{"compound": "VCrB2", "space_group": "Amm2", "method": "r²SCAN", "elastic stiffness C11 [GPa]": 624, "elastic stiffness C12 [GPa]": 176, "elastic stiffness C13 [GPa]": 129, "elastic stiffness C22 [GPa]": 523, "elastic stiffness C23 [GPa]": 164, "elastic stiffness C33 [GPa]": 647}
{"compound": "monoclinic (O2)Mn2F9", "space_group": "C2/c", "method": "r2SCAN+U+rVV10", "energy above the convex hull [meV/atom]": 0.0, "density ρ [g/cc]": 3.31}
{"compound": "cubic Sc3HgO", "space_group": "Pm-3m", "method": "r²SCAN", "volume per atom [Å³/atom]": 17}
{"compound": "monoclinic Tl4ThTe4", "space_group": "C2/m", "method": "HSE", "calculated E_gap [eV]": 1.6}
{"compound": "Nd2AuP3", "space_group": "Pnma", "method": "r²SCAN", "number of 5d electrons per neodymium atom in filled states": 2.1, "occupied Nd 5d band centre relative to E_F [eV]": -3.45, "number of 5d electrons per gold atom in filled states": 9.5, "occupied Au 5d band centre relative to E_F [eV]": -5.39, "number of 3p electrons per phosphorus atom in filled states": 3.8, "occupied P 3p band centre relative to E_F [eV]": -3.49}
{"compound": "orthorhombic Ce2Zn5Sn", "space_group": "Cmcm", "method": "r²SCAN", "nearest-neighbour spacing d(Zn–Zn) [Å]": 2.54, "shortest Zn–Sn bond length [Å]": 2.66, "shortest Ce–Zn bond length [Å]": 3.12}
{"compound": "monoclinic MgSn5Te6", "space_group": "C2/m", "method": "r2SCAN+rVV10 shifted to the HSE06 gap", "calculated absorption onset relative to the band gap [eV]": 0.41, "direct optical absorption onset E_onset at 10 μm⁻¹ [eV]": 1.04, "coefficient of direct absorption for 589 nm light [per μm]": 110, "ideal PCE at 0.5 μm absorber thickness (direct transitions only) [%]": 7.1}
{"compound": "tetragonal La2Pd3AlGe4", "space_group": "P-4m2", "method": "r²SCAN", "shortest Pd–Ge bond length [Å]": 2.49, "shortest Al–Ge bond length [Å]": 2.61, "shortest La–Pd bond length [Å]": 3.27}